Simulation summary

compound, space group, case, theory, remark, result
β-MgSO4(100), -, "O-terminated, with S and 3 O beneath, from the bulk band edges", HSE06, -, E_vac − E_CBM 3.51 eV
X2 phase Y2SiO5, -, As-for-Si substitution (As_Si), HSE06, -, (+/-) charge transition level above the VBM 4.18 eV; (+/-) charge transition level below the CBM 2.32 eV; (-/3-) charge transition level above the VBM 5.35 eV; (-/3-) charge transition level below the CBM 1.15 eV
4H-SiC, -, C-Sc pair (C_Si–Sc_Si), HSE06, -, μ_spin(q = +1) 0 μ_B; μ_spin(q = 0) 1 μ_B; μ_spin(q = -1) 0 μ_B
BiSbSe3, Pnma, -, r²SCAN+rVV10, -, minimum Sb–Se interatomic distance 2.65 Å; minimum Bi–Se interatomic distance 2.81 Å
Ga8As7P, F-43m, O-for-P substitution (O_P), HSE06, -, (+/0) charge transition level above the VBM 0.86 eV; (+/0) charge transition level below the CBM 0.63 eV; (0/-) charge transition level above the VBM 1.16 eV; (0/-) charge transition level below the CBM 0.34 eV
Ti2ScN3(011), Immm, "terminated by half a layer of Sc, with N beneath", r²SCAN, -, "surface relaxation Δz of the outer Sc atoms (relative to the slab center, outward positive) -0.07 Å"
Nb3NaO8(101), Ibam, "terminated by half a layer of O, with O beneath", r²SCAN, -, E_surf 1.03 J/m2
CuCaF4, I4/mcm, "neutral vacancy on the Cu sublattice (V_Cu), Cu-rich", r²SCAN, -, ΔEf without atomic relaxation 7.09 eV
anticotunnite Li2O, -, "Na-for-Li substitution (Na_Li), site 4c at 0.01 0.25 0.16", r²SCAN with HSE06 band edges, -, ZPL energy for electron capture by the +1 charge state 6.61 eV; lattice relaxation energy for electron capture by the +1 charge state 1.40 eV; mean energy of the phonons coupled to electron capture by a center of charge +1 70 meV; lower bound to the Huang-Rhys S factor for electron capture at a centre in charge state +1 20.1; classical barrier for nonradiative electron capture in the +1 charge state 4.83 eV; luminescence band maximum for radiative capture of an electron by the defect with charge +1 5.21 eV
CoScGe(001), Pnma, "Sc-terminated, with Ge beneath", r²SCAN, -, tensile surface stress τ averaged over in-plane directions 0.8 N/m
NiFeTi2Sb2(01-12), R3m, "terminated by 2 Ti, with FeNi beneath, from the bulk band edges", r²SCAN, -, valence band maximum below the vacuum level 3.90 eV
Ti2Sm2O5S2, I4/mmm, "N-for-O substitution (N_O), site 8g at 0 0.5 0.1", HSE06, 4f levels left out, (0/-) charge transition level above the VBM 0.00 eV; (0/-) charge transition level below the CBM 1.98 eV
Cr2ScRbO8(0001), P-3m1, "terminated by half a layer of Rb, with O beneath", r²SCAN, -, tensile surface stress τ averaged over in-plane directions -0.1 N/m
D019 WIr3, P63/mmc, "neutral Ir vacancy, Ir-rich", r²SCAN, -, energy of formation 2.42 eV
C24H30CdN4O10S2, C2, -, r²SCAN+rVV10, -, bulk interlayer spacing 14.11 Å; shortest interlayer contact distance d_min 2.35 Å
Zn3BeTe4, I-42m, "(001) surface, ending in half a plane of Zn over 2 Te, from the bulk band edges", r²SCAN+rVV10, -, E_vac − E_CBM 2.83 eV